DFT results

formula & space group & system & method & E$_{vac}$ − E$_F$ [eV] \\
\hline
orthorhombic Ga$_9$Zn$_2$La$_3$ & Immm & (1 2 3) face & DFT (r2SCAN) & 3.82 \\
cubic MnTa & Pm$\bar{3}$m & (2 1 0) face, non-spin-polarized & DFT-PBEsol & 4.24 \\
hexagonal Ru$_3$Cr & P6$_3$/mmc & (10$\bar{1}$0) face & DFT (r2SCAN) & 4.56 \\
Fe4Rh3 & R-3m & (11-20) surface & DFT (r2SCAN) & 4.74 \\
tetragonal Nb$_2$ScO$_6$ & P4$_2$/mnm & (1 1 0) face & DFT (r2SCAN) & 4.45 \\
hexagonal Rh$_3$ScSi$_2$ & P6/mmm & (21$\bar{3}$1) face & DFT (r2SCAN) & 4.64 \\
HfTi3 & P6/mmm & (10-11) surface & r2SCAN+rVV10 & 3.75 \\
monoclinic MoGeAs & C2/m & (1 0 $\bar{1}$) face & DFT (r2SCAN) & 4.76 \\
Nd5Se4 & R-3m & (0001) surface & DFT (r2SCAN) & 3.24 \\
LaPd5 & P6/mmm & (30-31) surface & DFT (r2SCAN) & 4.08 \\
cubic SnPtZr$_6$ & Pm$\bar{3}$ & (2 2 1) face & DFT (r2SCAN) & 3.44 \\
orthorhombic AlIrSc & Pnma & (2 0 1) face & DFT (r2SCAN) & 3.94 \\